TASK predicts that InGeS (space group P-3m1) has a calculated E$_g$,dir^TASK − E$_g$,fund^TASK of 0.00 eV.
TASK predicts that hexagonal Mg$_2$ZnBN$_3$ (space group P6$_3$/mmc) has a calculated E$_g$,dir^TASK − E$_g$,fund^TASK of 0.00 eV.
TASK predicts that LiMg2Sc2AsS4 (space group C2/m) has a calculated E$_g$,dir^TASK − E$_g$,fund^TASK of 0.19 eV.
TASK gives tetragonal GeSi$_4$O$_2$S$_4$ (space group I$\bar{4}$m2) a calculated E$_g$,dir^TASK − E$_g$,fund^TASK of 0.00 eV.
TASK gives Lu4C3 (space group I-43d) a calculated E$_g$,dir^TASK − E$_g$,fund^TASK of 0.00 eV.
TASK gives tetragonal Rb$_2$Cu$_2$TiSe$_4$ (space group P4$_2$/mcm) a calculated E$_g$,dir^TASK − E$_g$,fund^TASK of 0.10 eV.
TASK gives cubic Rb$_2$Sn$_2$O$_3$ (space group I2$_1$3) a calculated E$_g$,dir^TASK − E$_g$,fund^TASK of 0.02 eV.
TASK predicts that SnO (space group R3) has a calculated E$_g$,dir^TASK − E$_g$,fund^TASK of 0.19 eV.
TASK predicts that tetragonal Li$_2$MgHgP$_2$ (space group I$\bar{4}$2d) has a calculated E$_g$,dir^TASK − E$_g$,fund^TASK of 0.00 eV.
TASK gives rhombohedral Ca$_2$HfSnN$_4$ (space group R$\bar{3}$m) a calculated E$_g$,dir^TASK − E$_g$,fund^TASK of 0.68 eV.
TASK predicts that hexagonal MgZn$_2$O$_3$ (space group P6$_3$mc) has a calculated E$_g$,dir^TASK − E$_g$,fund^TASK of 0.00 eV.
TASK predicts that Si19As6H6F4 (space group P3) has a calculated E$_g$,dir^TASK − E$_g$,fund^TASK of 0.00 eV.